LDA+SOC gives the (100) surface of MoAl in P4/nmm (9.6 Å film) an electronic DOS in a window of about ±0.2 eV centered on the Fermi energy of 0.784 states/eV per atom.
DFT (r2SCAN) predicts that Zr2MoCu in P4/mmm, no. 123 has an electronic DOS in a window of about ±0.2 eV centered on the Fermi energy of 0.860 states/eV per atom and an average vF of 3.781 10⁵ m/s.
hybrid DFT (HSE06) gives La3MnGa3Ge2 in P-62m, no. 189 (remark: not the ground state) an electronic DOS in a window of about ±0.2 eV centered on the Fermi energy of 0.338 states/eV per atom, a DOS spin polarization near EF of 10.86 % and a maximum local spin moment of 4.080 μ_B.
rVV10 predicts that a nanosheet of Ta2CrS6 in C2/m, no. 12 (2 layers) has an electronic DOS in a window of about ±0.2 eV centered on the Fermi energy of 0.319 states/eV per atom, a DOS spin polarization near EF of -53.02 % and a maximum local spin moment of 2.370 μ_B.
mTASK predicts that a sheet of WReSe4 in Pmmn (1 layer) has an electronic DOS in a window of about ±0.2 eV centered on the Fermi energy of 0.404 states/eV per atom.
DFT (r2SCAN) predicts that the (110) surface of SrRhAuGa2 in P4/nmm, no. 129 (8.7 Å film) (remark: doubtful) has an electronic DOS in a window of about ±0.2 eV centered on the Fermi energy of 0.394 states/eV per atom.
hybrid DFT (HSE06) gives a (001)-oriented film of Y4Ga2N (about 15 Å thick (on the ordered crystal's own axes), with Sc for the outermost Y) an electronic DOS in a window of about ±0.2 eV centered on the Fermi energy of 0.468 states/eV per atom.
DFT (r2SCAN) gives a (100)-oriented film of V5Mo2 (about 9 Å thick ({332} on the underlying cubic axes), with Nb for the outermost V) an electronic DOS in a window of about ±0.2 eV centered on the Fermi energy of 0.909 states/eV per atom.
r2SCAN+SOC gives the (100) surface of Ti2Pd2In in P4/mbm (3.7 Å film) an electronic DOS in a window of about ±0.2 eV centered on the Fermi energy of 1.360 states/eV per atom.
r2SCAN+SOC predicts that Sr4Ca3 in I4/mmm has an electronic DOS in a window of about ±0.2 eV centered on the Fermi energy of 1.464 states/eV per atom.
DFT (PBEsol) predicts that the (110) surface of LaYAuZn in P4mm, no. 99 (7.7 Å film) (remark: doubtful) has an electronic DOS in a window of about ±0.2 eV centered on the Fermi energy of 0.919 states/eV per atom.
hybrid DFT (HSE06) predicts that the (010) surface of Hf3Pd2NiGaAl2 in Amm2 (12.2 Å film) has an electronic DOS in a window of about ±0.2 eV centered on the Fermi energy of 0.437 states/eV per atom.